AlAs<sub>2</sub>Ga<sub>5</sub>P<sub>4</sub> (Cm), (010) facet, 5.8 Å thin film by HISS+SOC -> electron affinity 4.85 eV
YbCeSe3 (Cmcm, #63), (110) surface plane, 3.8 Å film by r²SCAN (remark: 4f levels left out) -> electron affinity 5.26 eV
Ag<sub>2</sub>SO<sub>3</sub> (silver(I) sulfite) (P2<sub>1</sub>/c), (001) facet, 14.1 Å thin film by HSE -> electron affinity 2.97 eV
AlAs<sub>3</sub>B<sub>2</sub> (I-4m2), (100) facet, 3.5 Å thin film by TASK -> electron affinity 3.54 eV
Au<sub>2</sub>K<sub>2</sub>Te<sub>4</sub>Th (C2/m), (010) facet, 9.1 Å thin film by MS-B86bl -> electron affinity 3.19 eV
Sc<sub>2</sub>Te<sub>3</sub> (scandium sesquitelluride) (R-3), (11-20) facet, 10.6 Å thin film by GGA-PBEsol -> electron affinity 4.95 eV
PbO<sub>2</sub> (plumbic oxide) (Pnnm), (100) facet, 12.5 Å thin film by HSE -> electron affinity 7.66 eV
In6TeS3Se2 (Cm), sheet, 1 layer by r2SCAN+D3(BJ) (remark: doubtful) -> electron affinity 4.30 eV